Simulation summary

1. the transition state of the gas-phase ligand exchange Hf(N(CH3)2)4 + SiCl4 → Hf(N(CH3)2)3Cl + SiCl3N(CH3)2, singlet path: ωB97X-D3(BJ) d(Hf–N) of the breaking bond 2.37 Å, bond order (Mayer) of the Hf–N bond undergoing cleavage 0.37, d(Si–Cl) of the breaking bond 2.28 Å, bond order (Mayer) of the Si–Cl bond undergoing cleavage 0.76, length of the forming Hf–Cl bond 2.67 Å, MBO of the forming Hf–Cl bond 0.40
2. reactant complex of the gas-phase ligand exchange Hf(N(CH3)2)3Cp + Zn(C2H5)2 → Hf(N(CH3)2)2(C2H5)Cp + Zn(N(CH3)2)(C2H5), singlet: ωB97X-D3(BJ) distance between the Hf and N atoms whose bond is broken in the reaction 2.09 Å, Mayer bond index of the Hf-N bond that the reaction cleaves 0.83, distance between the Zn and C atoms whose bond is broken in the reaction 2.01 Å, Mayer bond index of the Zn-C bond that the reaction cleaves 0.97, Hf–C distance (bond formed in the reaction) 3.78 Å, Mayer bond order of the Hf–C bond formed in the reaction 0.02